Relaxed structures from a DFT study of an O vacancy holding one H in amorphous In-Si-Zn oxide (In:Si:Zn = 3:1:2)

They can include metastable forms and reference structures, such as a clean host or a free molecule. Learned potentials proposed many of the starting structures, and made any amorphous part.

A periodic cell (HIn30O84Si10Zn20, charge +1), relaxed in r2SCAN:
145
Lattice="12.3342 0 0 0 12.3342 0 0 0 12.3342" pbc="T T T"
In 7.091 4.162 0.558
O 5.191 4.848 0.564
O 8.566 5.583 0.571
Zn 1.717 6.647 0.804
O 2.376 8.465 0.867
O 5.992 11.295 1.124
O 11.165 0.113 1.211
In 11.247 2.31 1.247
Zn 0.303 11.181 1.174
Zn 8.22 7.354 1.334
Zn 5.795 9.419 1.304
O 2.607 2.694 1.444
O 11.048 4.535 1.443
O 10.326 7.57 1.418
In 3.885 11.772 1.422
O 7.065 1.381 1.751
In 3.583 4.468 1.829
O 0.06 9.243 2.026
O 1.886 11.738 2.081
O 7.073 8.513 2.308
O 1.863 5.605 2.405
O 4.164 9.764 2.508
Zn 1.763 1.427 2.639
O 9.613 1.91 2.648
O 7.713 3.746 2.561
Zn 9.331 4.931 2.592
Si 11.239 8.208 2.601
Si 7.986 2.166 2.804
In 2.062 9.482 2.816
O 8.482 11.283 2.79
Zn 10.128 12.106 2.802
O 0.071 2.537 2.93
In 12.295 4.912 3.168
In 6.56 12.072 3.154
O 4.548 0.185 3.29
O 8.389 6.463 3.315
O 11.835 7.044 3.589
O 10.381 9.098 3.716
In 8.311 9.458 3.662
O 4.196 4.859 3.778
O 7.523 1.477 4.181
O 10.42 4.315 4.18
O 2.904 7.967 4.223
In 4.97 8.839 4.206
Zn 2.655 5.992 4.352
O 10.96 0.018 4.525
O 2.108 1.166 4.49
In 10.875 2.224 4.541
O 6.534 10.339 4.492
Si 7.525 6.756 4.638
O 5.937 7.071 4.612
O 1.649 10.604 4.664
O 0.975 4.731 4.988
In 3.458 11.989 4.991
Zn 0.549 12.29 5.115
In 5.481 4.578 5.348
O 8.356 8.004 5.362
In 10.873 8.078 5.547
O 7.53 5.386 5.568
In 1.904 2.956 5.677
O 4.015 2.924 5.831
O 4.197 10.107 5.831
O 0.055 1.918 5.886
In 9.479 4.736 6.014
In 2.313 9.028 5.957
Zn 7.899 1.566 6.075
Zn 9.948 11.661 6.066
O 5.158 0.443 6.16
O 9.553 2.626 6.234
O 0.545 7.948 6.31
O 6.448 2.852 6.414
O 2.754 5.647 6.408
In 6.261 10.968 6.53
Zn 0.651 5.888 6.606
Si 5.07 2 6.658
O 10.767 6.273 6.659
O 8.144 12.097 6.657
O 10.064 9.665 6.771
O 2.101 12.291 6.927
O 5.266 5.569 7.256
In 8.083 9.071 7.4
O 11.348 12.105 7.405
O 3.683 7.732 7.518
Si 3.739 6.095 7.587
O 1.655 2.898 7.791
In 0.228 1.379 7.883
O 1.918 9.798 7.963
O 8.958 4.69 8.132
O 4.704 2.049 8.231
Zn 9.447 2.767 8.209
Zn 0.528 8.248 8.243
Si 2.262 11.388 8.231
In 7.041 5.701 8.488
O 8.317 7.322 8.47
O 0.335 6.304 8.631
Zn 3.166 3.195 8.786
In 10.315 6.274 8.845
In 10.677 10.732 8.75
O 3.753 11.218 8.902
O 11.25 2.579 9.027
O 3.25 5.416 9.013
In 3.86 9.104 8.966
O 8.182 1.709 9.148
O 8.643 10.27 9.287
O 11.786 9.174 9.406
O 1.297 12.094 9.365
Zn 7.925 12.08 9.524
H 6.538 9.881 9.635
In 6.131 2.353 9.744
O 6.309 4.409 9.875
O 5.585 6.916 10.069
O 5.763 9.476 10.064
O 6.098 0.214 10.17
In 1.342 5.62 10.319
Si 11.581 3.324 10.436
O 10.896 4.797 10.401
O 11.256 12.074 10.38
O 3.944 3.099 10.535
O 2.798 8.356 10.55
Zn 4.327 11.866 10.648
O 10.145 7.33 10.654
O 0.829 3.54 10.764
Zn 8.96 8.893 10.784
Si 0.481 11.975 10.825
In 4.555 5.159 10.863
Zn 8.987 1.918 10.969
Si 6.013 8.102 11.047
In 11.845 8.751 11.444
O 8.528 0.091 11.468
O 10.719 2.505 11.591
O 1.009 0.872 11.718
O 7.223 2.546 11.652
O 0.692 10.584 11.658
In 2.603 2.187 11.794
O 7.423 8.194 11.757
O 2.74 5.499 11.876
O 0.25 6.815 11.852
O 3.58 10.526 11.931
Si 3.291 8.946 11.974
O 10.166 9.759 12.025
Zn 10.112 11.621 12.064
O 4.234 0.8 12.153
In 10.567 5.943 12.22
O 4.858 8.296 12.213
In 6.612 0.522 12.257

A periodic cell (HIn30O84Si10Zn20, charge +1), relaxed in HSE06:
145
Lattice="12.3342 0 0 0 12.3342 0 0 0 12.3342" pbc="T T T"
In 7.093 4.194 0.524
O 8.564 5.605 0.524
O 5.175 4.819 0.565
Zn 1.732 6.631 0.787
O 2.383 8.456 0.875
O 6.005 11.297 1.143
O 11.173 0.124 1.214
Zn 0.321 11.19 1.169
In 11.228 2.325 1.26
Zn 8.253 7.361 1.329
Zn 5.809 9.414 1.308
O 10.355 7.571 1.414
In 3.904 11.754 1.443
O 2.64 2.686 1.458
O 11.047 4.55 1.451
O 7.103 1.352 1.742
In 3.613 4.442 1.872
O 0.072 9.252 2.06
O 1.904 11.745 2.074
O 7.13 8.543 2.283
O 1.888 5.579 2.394
O 7.737 3.743 2.494
O 4.167 9.747 2.51
Zn 9.344 4.931 2.597
Si 11.257 8.2 2.606
Zn 1.766 1.431 2.652
O 9.62 1.92 2.67
Si 7.993 2.174 2.784
In 2.072 9.477 2.817
Zn 10.149 12.124 2.814
O 0.068 2.546 2.921
O 8.504 11.306 2.888
In 12.312 4.911 3.17
In 6.576 12.081 3.161
O 4.562 0.16 3.306
O 8.383 6.458 3.293
O 11.854 7.029 3.578
O 10.38 9.063 3.724
In 8.313 9.46 3.677
O 4.225 4.846 3.802
O 7.484 1.532 4.16
O 10.434 4.322 4.194
O 2.898 7.976 4.232
In 4.957 8.858 4.225
Zn 2.679 5.993 4.351
O 10.983 0.043 4.536
O 2.116 1.171 4.504
O 6.522 10.337 4.482
In 10.889 2.243 4.554
Si 7.512 6.761 4.605
O 5.937 7.1 4.567
O 1.667 10.604 4.65
O 0.993 4.716 4.989
In 3.464 11.989 4.997
Zn 0.564 12.294 5.13
O 8.345 7.994 5.346
In 5.486 4.553 5.374
O 7.514 5.38 5.514
In 10.867 8.073 5.551
In 1.9 2.944 5.699
O 4.189 10.107 5.833
O 0.052 1.93 5.901
O 4.005 2.918 5.864
In 2.299 9.041 5.947
Zn 7.902 1.583 6.038
In 9.454 4.753 6.005
Zn 9.955 11.662 6.062
O 5.149 0.436 6.181
O 9.547 2.652 6.231
O 0.537 7.949 6.301
O 6.434 2.844 6.42
O 2.762 5.664 6.407
In 6.287 10.974 6.509
Zn 0.664 5.891 6.599
O 8.141 12.109 6.589
Si 5.064 1.99 6.676
O 10.736 6.282 6.664
O 10.065 9.654 6.766
O 2.092 12.27 6.912
O 5.276 5.583 7.252
In 8.091 9.071 7.395
O 11.331 12.115 7.421
O 3.692 7.73 7.541
Si 3.747 6.098 7.588
O 1.655 2.859 7.801
In 0.193 1.394 7.894
O 1.912 9.794 7.947
O 8.921 4.707 8.117
O 4.719 2.046 8.25
Zn 9.421 2.785 8.208
Zn 0.51 8.232 8.234
Si 2.245 11.384 8.221
In 7.016 5.714 8.526
O 8.289 7.325 8.465
O 0.323 6.293 8.628
Zn 3.17 3.19 8.786
In 10.281 6.265 8.84
In 10.687 10.736 8.753
O 3.72 11.216 8.916
O 11.221 2.584 9.04
O 3.257 5.395 8.996
In 3.817 9.111 8.969
O 8.179 1.707 9.162
O 8.669 10.283 9.275
O 1.269 12.083 9.341
O 11.804 9.193 9.399
H 6.49 9.824 9.563
Zn 7.923 12.07 9.569
In 6.146 2.343 9.75
O 6.285 4.392 9.874
O 5.73 9.441 10.025
O 5.597 6.878 10.101
O 6.096 0.214 10.194
In 1.328 5.613 10.306
Si 11.55 3.338 10.443
O 10.83 4.792 10.401
O 11.259 12.077 10.384
O 3.919 3.084 10.55
O 10.155 7.334 10.63
O 2.798 8.372 10.564
Zn 4.329 11.851 10.66
O 0.787 3.572 10.762
Zn 8.964 8.898 10.778
Si 0.484 11.975 10.815
In 4.537 5.134 10.867
Zn 8.975 1.915 10.988
Si 6.003 8.097 11.039
In 11.848 8.75 11.421
O 8.523 0.091 11.494
O 10.71 2.515 11.61
O 1.04 0.871 11.684
O 7.209 2.551 11.663
O 7.412 8.228 11.73
O 0.688 10.589 11.653
In 2.636 2.156 11.827
O 2.731 5.523 11.828
O 0.243 6.821 11.841
Si 3.297 8.945 11.987
O 10.184 9.757 12.009
O 3.59 10.52 11.953
Zn 10.123 11.62 12.064
O 4.248 0.779 12.179
In 10.57 5.953 12.211
O 4.862 8.297 12.212
In 6.605 0.521 12.267

A periodic cell (HIn30O84Si10Zn20, charge +1), relaxed in r2SCAN:
145
Lattice="12.3342 0 0 0 12.3342 0 0 0 12.3342" pbc="T T T"
In 7.171 4.122 0.379
O 5.247 4.76 0.539
O 8.558 5.619 0.515
Zn 1.73 6.645 0.805
O 2.357 8.47 0.861
O 5.972 11.302 1.115
O 11.13 0.087 1.204
In 11.225 2.297 1.209
Zn 5.793 9.421 1.228
Zn 0.287 11.169 1.198
Zn 8.15 7.359 1.312
O 11.045 4.523 1.423
O 10.314 7.546 1.437
In 3.859 11.758 1.433
O 2.606 2.718 1.46
O 7.087 1.356 1.729
In 3.624 4.474 1.813
O 0.05 9.247 2.042
O 1.862 11.752 2.102
O 7.009 8.525 2.337
O 7.753 3.742 2.432
O 1.88 5.603 2.405
O 4.15 9.768 2.494
Zn 1.765 1.441 2.633
Zn 9.323 4.957 2.558
Si 11.235 8.197 2.602
O 9.624 1.894 2.656
Si 7.998 2.179 2.752
In 2.057 9.465 2.824
O 8.494 11.272 2.831
Zn 10.129 12.114 2.817
O 0.063 2.53 2.896
In 12.306 4.916 3.147
In 6.564 12.058 3.127
O 4.56 0.186 3.285
O 8.36 6.482 3.284
O 11.856 7.047 3.591
O 10.375 9.083 3.723
In 8.306 9.432 3.67
O 4.189 4.849 3.784
O 7.495 1.515 4.133
O 10.424 4.345 4.149
In 4.996 8.833 4.148
O 2.921 7.972 4.228
Zn 2.657 5.997 4.341
O 11.009 0.028 4.511
O 2.141 1.186 4.486
In 10.909 2.255 4.517
O 6.549 10.357 4.516
Si 7.508 6.744 4.622
O 5.916 7.056 4.624
O 1.68 10.602 4.676
O 0.984 4.739 4.986
In 3.471 11.991 4.974
Zn 0.603 12.311 5.088
In 5.451 4.617 5.378
O 8.329 7.986 5.367
O 7.528 5.353 5.512
In 10.907 8.091 5.551
In 1.918 2.974 5.677
O 4.214 10.112 5.815
O 0.074 1.919 5.873
O 4.02 2.925 5.854
Zn 7.927 1.758 5.951
In 9.491 4.78 5.991
In 2.348 9.016 5.981
Zn 10.103 11.598 6.035
O 5.179 0.439 6.164
O 9.607 2.675 6.21
O 0.564 7.951 6.322
O 6.439 2.88 6.435
O 2.78 5.679 6.415
Zn 0.678 5.899 6.612
In 6.163 10.894 6.557
Si 5.078 1.997 6.669
O 10.786 6.289 6.653
O 10.049 9.701 6.721
O 8.253 12.27 6.655
O 2.026 12.299 6.945
O 5.279 5.599 7.288
In 8.082 9.059 7.411
O 11.269 12.163 7.489
H 8.358 0.231 7.588
Si 3.749 6.135 7.612
O 3.687 7.772 7.553
O 1.676 2.912 7.789
In 0.245 1.391 7.873
O 1.914 9.797 7.962
O 8.954 4.704 8.108
O 4.747 2.04 8.249
Zn 9.477 2.813 8.208
Si 2.202 11.385 8.248
Zn 0.575 8.248 8.273
O 8.337 7.308 8.446
In 7.032 5.725 8.565
O 0.345 6.298 8.642
Zn 3.189 3.169 8.793
In 10.336 6.25 8.833
In 10.662 10.77 8.831
O 3.695 11.275 8.907
O 8.256 1.587 8.984
O 11.27 2.585 9.02
O 3.259 5.443 9.029
In 3.95 9.154 9.015
O 8.709 10.116 9.269
O 11.793 9.191 9.392
O 1.212 12.08 9.379
In 6.325 2.288 9.618
O 6.351 4.347 9.908
O 5.807 9.487 9.985
Zn 7.394 11.261 9.975
O 5.653 6.876 10.094
O 6.008 0.195 10.181
In 1.368 5.602 10.328
O 10.838 4.767 10.408
O 3.891 3.115 10.544
Si 11.538 3.306 10.454
O 2.757 8.386 10.531
O 11.182 12.097 10.463
O 10.184 7.3 10.63
Zn 4.222 11.893 10.666
Zn 9.061 1.528 10.784
O 0.778 3.551 10.819
Zn 8.953 8.779 10.793
In 4.577 5.136 10.868
Si 0.426 11.997 10.861
Si 5.998 8.19 10.971
In 11.876 8.739 11.42
O 8.377 12.17 11.494
O 7.359 2.442 11.556
O 10.655 2.433 11.557
O 0.98 0.891 11.738
O 0.656 10.6 11.674
In 2.564 2.228 11.809
O 0.262 6.801 11.849
O 7.377 8.252 11.788
O 2.766 5.494 11.9
O 3.539 10.535 11.945
Si 3.274 8.946 11.96
O 10.167 9.684 12.015
O 4.194 0.817 12.185
In 10.575 5.942 12.216
O 4.833 8.295 12.18
Zn 10.027 11.527 12.159
In 6.505 0.59 12.26

A periodic cell (HIn30O84Si10Zn20, charge +1), relaxed in HSE06:
145
Lattice="12.3342 0 0 0 12.3342 0 0 0 12.3342" pbc="T T T"
In 7.149 4.158 0.406
O 5.216 4.744 0.547
O 8.552 5.629 0.496
Zn 1.735 6.624 0.785
O 2.354 8.455 0.872
O 5.997 11.295 1.134
O 11.147 0.103 1.21
In 11.209 2.317 1.234
Zn 5.815 9.403 1.214
Zn 0.311 11.178 1.186
Zn 8.189 7.371 1.306
O 11.038 4.536 1.435
O 10.337 7.558 1.424
In 3.883 11.729 1.441
O 2.648 2.69 1.462
O 7.132 1.323 1.73
In 3.637 4.442 1.852
O 0.054 9.261 2.074
O 1.888 11.753 2.089
O 7.077 8.555 2.307
O 7.764 3.733 2.411
O 1.896 5.571 2.39
O 4.152 9.742 2.486
Zn 1.768 1.438 2.642
Zn 9.331 4.954 2.575
Si 11.248 8.19 2.604
O 9.631 1.907 2.685
Si 8.004 2.177 2.753
In 2.063 9.458 2.82
Zn 10.154 12.128 2.823
O 0.063 2.542 2.894
O 8.519 11.306 2.986
In 12.315 4.916 3.15
In 6.573 12.056 3.139
O 4.567 0.155 3.292
O 8.36 6.475 3.28
O 11.874 7.029 3.567
O 10.37 9.041 3.734
In 8.302 9.43 3.696
O 4.211 4.833 3.801
O 7.46 1.55 4.127
O 10.434 4.348 4.169
O 2.909 7.975 4.232
In 4.974 8.842 4.157
Zn 2.673 5.991 4.336
O 11.03 0.052 4.524
O 2.137 1.188 4.498
In 10.923 2.273 4.538
O 6.519 10.343 4.508
Si 7.491 6.75 4.601
O 5.91 7.076 4.573
O 1.695 10.598 4.658
O 0.988 4.721 4.984
In 3.466 11.99 4.971
Zn 0.609 12.311 5.12
In 5.453 4.589 5.396
O 8.302 7.984 5.361
O 7.507 5.355 5.483
In 10.893 8.092 5.561
In 1.91 2.963 5.7
O 4.199 10.105 5.815
Zn 7.923 1.767 5.934
O 0.067 1.935 5.898
O 4.008 2.91 5.874
In 9.464 4.798 5.988
In 2.325 9.022 5.966
Zn 10.104 11.606 6.032
O 5.168 0.425 6.173
O 9.591 2.702 6.213
O 0.549 7.95 6.311
O 6.42 2.866 6.435
O 2.777 5.662 6.405
In 6.136 10.87 6.544
Zn 0.678 5.897 6.601
Si 5.066 1.98 6.678
O 10.749 6.303 6.658
O 10.038 9.697 6.71
O 8.276 12.296 6.651
O 2.038 12.275 6.922
O 5.277 5.618 7.27
In 8.077 9.083 7.419
O 11.303 12.143 7.478
H 8.382 0.257 7.576
Si 3.739 6.12 7.601
O 3.647 7.751 7.56
O 1.676 2.87 7.801
In 0.22 1.4 7.891
O 1.905 9.792 7.944
O 8.923 4.728 8.102
Zn 9.447 2.833 8.212
Si 2.209 11.377 8.229
O 4.747 2.025 8.256
Zn 0.577 8.225 8.266
O 8.305 7.329 8.444
In 7.005 5.748 8.582
O 0.332 6.282 8.636
Zn 3.194 3.172 8.792
In 10.303 6.253 8.833
In 10.704 10.759 8.817
O 3.689 11.252 8.9
O 8.239 1.605 9.026
O 11.24 2.583 9.033
O 3.259 5.407 9.006
In 3.893 9.128 9.016
O 8.737 10.17 9.251
O 11.792 9.17 9.382
O 1.22 12.068 9.354
In 6.297 2.295 9.637
O 6.313 4.341 9.873
O 5.725 9.438 9.946
Zn 7.567 11.47 9.918
O 5.654 6.835 10.121
O 6.042 0.204 10.198
In 1.35 5.595 10.315
O 10.795 4.765 10.406
O 11.219 12.091 10.441
Si 11.525 3.321 10.456
O 2.729 8.386 10.549
O 3.883 3.098 10.556
O 10.164 7.299 10.621
Zn 4.287 11.814 10.663
Zn 9.027 1.644 10.844
O 0.756 3.572 10.801
Zn 8.935 8.795 10.78
Si 0.456 11.983 10.841
In 4.559 5.118 10.87
Si 5.966 8.183 10.953
In 11.859 8.73 11.404
O 8.422 12.257 11.532
O 7.303 2.481 11.586
O 10.669 2.455 11.583
O 1.029 0.873 11.704
O 0.656 10.59 11.664
In 2.621 2.169 11.829
O 2.752 5.514 11.848
O 0.243 6.802 11.839
O 7.348 8.286 11.754
Si 3.269 8.929 11.972
O 10.171 9.701 11.981
O 3.546 10.514 11.961
Zn 10.079 11.551 12.121
O 4.231 0.771 12.189
In 10.569 5.944 12.21
O 4.822 8.277 12.181
In 6.509 0.586 12.276

A periodic cell (HIn30O84Si10Zn20, charge +1), relaxed in r2SCAN:
145
Lattice="12.3342 0 0 0 12.3342 0 0 0 12.3342" pbc="T T T"
O 5.221 4.801 0.578
In 7.099 4.084 0.672
O 8.487 5.622 0.772
Zn 1.661 6.624 0.86
O 2.381 8.425 1.017
Zn 7.3 9.881 0.966
O 6.021 11.271 0.994
O 11.113 0.092 1.284
In 11.245 2.291 1.271
O 10.21 7.74 1.344
Zn 0.324 11.247 1.307
In 3.854 11.674 1.271
O 2.635 2.743 1.438
O 10.979 4.539 1.51
O 7.164 1.391 1.715
Zn 8.176 7.278 1.715
In 3.584 4.52 1.815
O 12.322 9.3 2.032
O 1.904 11.833 2.162
O 1.827 5.57 2.446
O 8.475 11.107 2.411
Si 11.167 8.253 2.545
O 7.116 8.664 2.489
Zn 1.799 1.494 2.625
O 9.639 1.862 2.726
O 7.711 3.685 2.729
Zn 9.321 4.873 2.72
O 3.939 10.118 2.814
Si 8.011 2.092 2.884
In 1.974 9.362 2.899
Zn 10.064 12.04 2.877
O 4.563 0.426 2.983
O 0.059 2.541 2.958
In 6.504 12.068 2.985
In 12.316 4.802 3.199
O 11.831 7.014 3.417
O 8.52 6.496 3.568
O 4.226 4.933 3.74
O 10.352 9.014 3.76
In 5.112 8.818 3.872
In 8.363 9.682 3.965
O 7.62 1.223 4.2
O 2.993 7.921 4.186
O 10.43 4.26 4.264
Zn 2.653 5.964 4.383
In 3.413 11.828 4.436
O 2.08 1.132 4.495
O 5.925 7.052 4.546
O 6.46 10.52 4.473
O 11.041 12.255 4.522
In 10.805 2.145 4.598
O 1.629 10.499 4.721
Si 7.5 6.804 4.788
O 0.984 4.735 5.05
Zn 0.631 12.261 5.159
In 11.178 7.785 5.349
In 5.419 4.674 5.374
O 8.12 8.146 5.537
H 8.883 10.725 5.58
In 1.796 2.891 5.715
O 7.493 5.455 5.719
O 4.226 10.101 5.741
O 3.854 3.138 5.84
O 4.712 0.573 5.905
O 12.285 1.886 5.947
In 2.482 8.921 6.001
In 9.418 4.681 6.058
Zn 10.398 11.258 6.101
Zn 7.755 1.457 6.163
O 9.395 2.538 6.246
O 6.3 2.808 6.178
O 0.744 7.76 6.257
In 5.794 11.207 6.42
Si 4.872 2.073 6.516
O 2.816 5.709 6.453
O 10.71 6.224 6.646
Zn 0.8 5.776 6.791
O 10.71 9.3 6.757
O 1.627 12.309 7.03
O 7.354 12.165 7.195
O 5.3 5.663 7.305
In 8.745 8.981 7.357
Si 3.778 6.181 7.642
O 3.736 7.819 7.57
O 10.956 12.152 7.699
O 1.555 2.908 7.832
In 0.098 1.34 7.948
O 1.819 9.792 7.93
Zn 0.173 8.453 7.97
O 4.654 2.094 8.121
Zn 9.418 2.788 8.237
O 8.932 4.717 8.167
Si 2.092 11.389 8.248
In 7.045 5.817 8.588
O 8.415 7.393 8.605
O 0.257 6.313 8.675
O 3.648 11.278 8.744
Zn 3.103 3.191 8.779
In 10.372 6.2 8.89
O 8.597 10.255 9
O 8.134 1.754 9.134
O 11.204 2.643 9.068
O 3.261 5.543 9.073
In 3.6 9.117 9.124
Zn 7.666 12.063 9.188
In 10.589 10.909 9.322
O 11.811 9.272 9.439
O 1.259 12.033 9.519
In 6.084 2.396 9.659
O 6.269 4.424 9.833
O 5.44 9.553 10.003
O 6.024 0.296 10.088
O 5.816 6.948 10.188
In 1.364 5.723 10.367
O 3.941 3.158 10.495
Si 11.527 3.363 10.499
O 10.744 4.785 10.498
Zn 8.806 8.74 10.53
Zn 4.422 11.649 10.541
O 11.304 0.034 10.618
O 10.129 7.318 10.7
O 2.549 8.261 10.685
O 0.764 3.631 10.809
Zn 8.964 1.839 10.925
In 4.605 5.244 10.899
Si 5.864 8.344 11.02
Si 0.516 12.045 11
O 8.44 0.019 11.38
In 11.789 8.743 11.432
O 10.078 9.95 11.472
O 10.668 2.513 11.646
O 7.224 2.585 11.634
O 7.293 8.664 11.747
In 2.714 2.192 11.809
O 0.569 10.62 11.795
O 1.117 0.898 11.897
O 2.763 5.522 11.937
O 0.178 6.819 11.944
O 3.429 10.461 11.883
O 4.26 0.724 12.056
Si 3.24 8.856 12.05
In 6.542 0.602 12.164
O 4.745 8.203 12.212
Zn 10.007 11.702 12.201
In 10.481 5.954 12.293

A periodic cell (HIn30O84Si10Zn20, charge +1), relaxed in HSE06:
145
Lattice="12.3342 0 0 0 12.3342 0 0 0 12.3342" pbc="T T T"
In 7.101 4.139 0.597
O 5.205 4.819 0.561
O 8.508 5.641 0.693
Zn 1.705 6.63 0.815
Zn 6.624 9.514 0.865
O 2.442 8.43 1.001
O 6.028 11.256 1.02
O 11.131 0.095 1.324
In 11.217 2.299 1.281
O 10.273 7.743 1.341
Zn 0.361 11.262 1.32
In 3.892 11.702 1.318
O 2.703 2.741 1.473
O 10.99 4.56 1.5
O 7.231 1.307 1.702
Zn 8.268 7.283 1.685
In 3.626 4.516 1.857
O 0.041 9.303 2.084
O 1.946 11.862 2.171
O 1.856 5.567 2.412
O 7.112 8.601 2.446
Zn 1.787 1.519 2.644
O 7.723 3.668 2.611
Si 11.212 8.25 2.555
Zn 9.332 4.846 2.694
O 8.527 11.184 2.657
O 9.655 1.881 2.762
O 3.984 10.072 2.796
Si 8.017 2.087 2.853
O 0.055 2.553 2.938
In 2.025 9.358 2.895
O 4.642 0.367 3.046
In 6.588 12.022 3.005
Zn 10.135 12.065 2.954
In 12.332 4.807 3.176
O 11.852 7.004 3.424
O 8.497 6.458 3.517
O 4.241 4.926 3.77
O 10.365 8.991 3.761
In 8.352 9.59 3.91
In 5.064 8.831 4.007
O 7.576 1.304 4.195
O 2.984 7.93 4.212
O 10.435 4.268 4.256
Zn 2.652 5.96 4.385
O 2.081 1.156 4.514
O 5.928 7.068 4.549
O 6.489 10.456 4.507
In 3.414 11.859 4.459
In 10.808 2.173 4.619
O 11.057 12.259 4.625
Si 7.496 6.776 4.746
O 1.684 10.523 4.707
O 0.991 4.732 5.021
Zn 0.643 12.279 5.19
In 11.171 7.759 5.345
In 5.411 4.64 5.4
O 8.176 8.087 5.488
In 1.789 2.911 5.742
O 7.48 5.414 5.654
O 4.241 10.088 5.771
H 8.824 10.58 5.832
O 3.84 3.123 5.884
O 4.684 0.562 5.954
O 12.276 1.941 5.963
In 9.408 4.689 6.037
In 2.452 8.942 6.002
Zn 7.747 1.489 6.146
O 9.392 2.564 6.246
O 6.272 2.805 6.213
O 0.738 7.766 6.241
Zn 10.389 11.236 6.166
O 2.801 5.691 6.443
In 5.818 11.217 6.394
Si 4.856 2.061 6.558
O 10.723 6.192 6.628
Zn 0.784 5.795 6.778
O 10.751 9.24 6.786
O 1.595 12.331 7.044
O 7.328 12.207 7.193
O 5.285 5.671 7.289
In 8.747 9.014 7.32
Si 3.756 6.17 7.63
O 3.679 7.802 7.566
O 10.958 12.162 7.745
O 1.542 2.897 7.849
Zn 0.119 8.484 7.942
O 1.813 9.823 7.901
In 0.07 1.367 7.953
O 8.901 4.738 8.137
O 4.656 2.089 8.16
Zn 9.391 2.813 8.235
Si 2.058 11.414 8.258
O 8.382 7.396 8.528
In 7.022 5.813 8.569
O 0.221 6.322 8.669
Zn 3.099 3.195 8.782
O 3.6 11.307 8.78
In 10.335 6.208 8.865
O 3.235 5.49 9.036
O 8.637 10.265 8.995
O 8.123 1.773 9.144
O 11.166 2.643 9.086
In 3.57 9.146 9.075
Zn 7.673 12.071 9.173
O 11.888 9.352 9.447
In 10.606 10.938 9.373
O 1.223 12.051 9.521
In 6.096 2.389 9.684
O 6.268 4.42 9.839
O 5.443 9.519 9.865
O 6.039 0.289 10.114
O 5.692 6.907 10.082
In 1.325 5.701 10.333
O 3.925 3.137 10.513
Si 11.484 3.384 10.503
O 10.677 4.791 10.481
Zn 8.839 8.791 10.535
Zn 4.393 11.713 10.545
O 11.313 0.052 10.677
O 10.15 7.343 10.652
O 2.599 8.324 10.679
O 0.707 3.674 10.802
Zn 8.959 1.844 10.931
In 4.567 5.202 10.871
Si 5.84 8.306 10.859
Si 0.525 12.063 11.02
O 8.476 0.024 11.377
In 11.825 8.753 11.394
O 10.131 9.955 11.47
O 7.257 8.565 11.605
O 10.65 2.541 11.668
O 7.207 2.574 11.651
O 0.598 10.639 11.813
O 1.161 0.913 11.895
In 2.774 2.167 11.864
O 2.746 5.549 11.858
O 0.187 6.84 11.921
O 3.476 10.507 11.911
Si 3.274 8.909 12.038
O 4.311 0.732 12.102
In 6.596 0.557 12.171
O 4.819 8.297 12.168
Zn 10.007 11.682 12.249
In 10.502 5.974 12.26
